Ni(PF3)4 adsorbed on the Si-precovered (13.0 nm⁻²), Ni/Si-terminated (111) surface of NiSi, periodic surface cell of 1.54 square nanometres | RPBE//rev-vdW-DF2 (remark: the same calculation in rev-vdW-DF2 missed its lab check on clean surfaces; the search may have missed a lower arrangement of the layer) | E_ad (negative = bound): 0.25 eV | E_ads − E_ads(clean surface), positive if weaker: 0.00 eV
α-Al2O3 (R-3c), interstitial H, charge +1, C1 symmetry | r2SCAN meta-GGA | H-O bond distance at the defect site: 0.997 Å | H···O distance from the defect H atom to the nearest acceptor it points toward: 1.719 Å | total spin magnetic moment: 0 μB
amorphous InGaZnO4 of low density (5.53 g/cm³), O atom (neighbours Zn at 1.85 Å (which has 3 O), Ga at 1.91 Å (4 O), In at 2.21 Å (6 O), In at 2.41 Å (6 O); 2.69 Å from the defect) at interstitial H (charge 0; as H on metal; nearest metals Zn at 1.8 Å, Zn at 1.8 Å, Zn at 2.8 Å, Ga at 3.1 Å and Ga at 3.1 Å) | r2SCAN meta-GGA (remark: a learned potential made the glass; the structure isn't a minimum in HSE06; this form is never the stable one in HSE06) | ¹⁷O isotropic hyperfine coupling constant: -14.6 MHz | smallest-magnitude principal value of the ¹⁷O hyperfine tensor: -3.7 MHz | principal ¹⁷O hyperfine coupling constant of intermediate magnitude: -3.8 MHz | principal ¹⁷O HFCC (largest in magnitude): -36.4 MHz
clean Si(001)-(2×1) capped with a single atomic layer of Ge, reaction Si (adatom) + Ge (top layer) → Si (top layer) + Ge (adatom) (an adatom's exchange into the top layer), 2.36 nm² simulation cell | rev-vdW-DF2//r2SCAN+rVV10 (remark: not checked against measurements) | reaction energy (negative = exothermic): -0.09 eV | ΔE to the best-site product found: -0.30 eV
a 4-atom Ag cluster on monolayer 1T-HfS2, lowest form found, unreacted with the surface | DFT (PBEsol) (remark: the same calculation in r2SCAN+rVV10 missed its lab check) | E_b/n relative to isolated adatoms (positive = attractive): 0.31 eV | energy to remove one atom from the cluster as an isolated adatom: 0.50 eV | formation energy per atom relative to the bulk metal: 1.08 eV | binding energy per atom relative to free atoms (positive = bound): 2.01 eV | fragmentation energy into adsorbed clusters of 2 and 2 atoms: 1.78 eV
reaction IrCp(CO)2* → Ir(cyclo[CCHCHCHCH])(CO)2* + H* on Si-terminated IrSi(011) (axes b < a < c) | rev-vdW-DF2 (remark: this method puts whole depositions too far uphill) | ΔE_rxn (species adsorbed separately): -0.51 eV
gaseous CHClI2, name: chlorodiiodomethane | ωB97X-D3(BJ) | carbon–hydrogen distance: 1.083 Å | carbon–chlorine distance: 1.753 Å | distance from central C to ligand I: 2.115 Å | ∠Cl–C–H: 108 degrees | ∠Cl–C–I: 112 degrees | ∠H–C–I: 107 degrees
shorted capacitor of monoclinic (P21/c) ZrO2 (001) between Ti-ended TiN(111) electrodes, 8 cation planes thick, clamped to the polar phase's lattice, twofold axis a along the polar phase's long axis, rock-salt TiN strained to fit the film, abrupt single-domain model | r2SCAN+rVV10 (remark: not checked against measurements) | minor principal strain imposed on the electrode to fit the film (positive in tension): 1.7 % | principal strain ε_max of the electrode constrained to the film lattice (negative if compressive): 1.9 %
zinc-blende indium phosphide, Al interstitial defect (Al(i)), q = +3, defect density 1×10²⁰ cm⁻³, without phonon-carrier scattering | HSE06 (partly with r2SCAN force constants) + T-matrix and Boltzmann transport (remark: the same calculation in r2SCAN missed its lab check on dopants that give free carriers; the defect's scattering is probably a little low) | lattice thermal conductivity κ_L at 200 K: 34.6 W/mK | lattice thermal conductivity κ_L at 400 K: 19.3 W/mK | lattice thermal conductivity κ_L at 600 K: 13.8 W/mK
antipolar Pbca ZrO2 co-doped with 6.25% Al and 6.25% Ga on the cation sublattice and charge-compensated by 3.12% vacancies on the O sublattice, fully relaxed, single Zr28Al2Ga2O62 SQS | DFT (PBEsol) (remark: not checked against measurements) | min(a_pc, b_pc, c_pc): 5.023 Å | median of the three pseudocubic lattice parameters: 5.051 Å | longest pseudocubic axis: 5.180 Å
Si(CH3)2(OH)–OH + HF·H3O⁺ (aqueous Si–O cleavage, low-k OSG cluster model), 3 extra explicit H2O, [preassociated etchant] = 1 M, direct route, no adduct | LC-ωPBE-D3(BJ)/SMD//B3LYP-D4 (remark: this method missed its lab check) | relative Gibbs energy of the pre-reactive complex (25 °C, separated reactants as zero): 13.2 kJ mol⁻¹ | Gibbs energy at 25 °C of the activated complex (formation of Si–F, rupture of Si–O, 3 hydrogen transfers) taking the separated reactants as zero: 62.1 kJ mol⁻¹ | relative Gibbs energy of the post-reaction complex (25 °C, separated reactants as zero): -9.8 kJ mol⁻¹
freestanding Hf0.5Zr0.5O2 membrane with (-101) faces and 8 cation layers, derived from the monoclinic P21/c polymorph, 1 HCl adsorbed on each side of the slab per 35 Å² cell, alternating Hf and Zr cation planes | r2SCAN on r2SCAN+rVV10 geometries (remark: not checked against measurements; sensitive to the arrangement of H) | absolute difference in E_vac between the top and bottom surfaces: 0.00 eV
the Ir2Si-terminated MnP-type IrSi(101) / 4 atomic planes of hcp Ru(0001) / Ir2Si-terminated MnP-type IrSi(101) junction, listed from the bottom up, matched at 3:12:3 surface cells, strained by up to 2.8%, close-packed rows parallel, the two leads aligned | PBEsol with spin–orbit coupling + Landauer transport (remark: the same calculation in r2SCAN missed its lab check on sharp joins of pure metals; an idealized interface; may not be converged; a lower structure may exist) | resistance-area product: 10.2 fΩ m² | mean electron reflectivity: 69.8 % | ballistic Landauer conductance per unit area: 0.06876 ×10¹⁵ S/m²
surface dissociation step Al(CH2CHCH2)I* + * → Al(CH2CHCH2)* + I* on Al/Rh-terminated RhAl(110) | RPBE//rev-vdW-DF2 (remark: this method puts whole depositions too far uphill) | ΔE_rxn (species adsorbed separately): -0.52 eV
the aqueous cleavage of the Si-O bond of SiF3-OSi(OSiH3)3 (a cluster model of SiO2) by HF, 3 further explicit waters, etchant at 1 mol/L, associative path | r2SCAN-D4/SMD//B3LYP-D4 (remark: this method missed its lab check; in ωB97M-V/SMD it lies below a neighboring minimum, so is no barrier from that side) | ΔG‡ for H transfer via TS3 measured from the separated reactants at 25 °C: -6.0 kJ mol⁻¹
Ga-doped polar orthorhombic Hf0.5Zr0.5O2 (Pca2₁) with Ga on 6.25% of cation sites and charge-compensating vacancies on 1.56% of O sites, (111) thin film under 0% epitaxial strain, equal biaxial, one Hf15Zr15Ga2O63 SQS supercell, single-domain, Cartesian 1 along the longest lattice vector of the polar cell, 3 along +P with fluorite as the zero of polarization | DFT-LDA (remark: not checked against measurements) | effective d33 of a film clamped by its substrate, along the film normal: -2.08 pm/V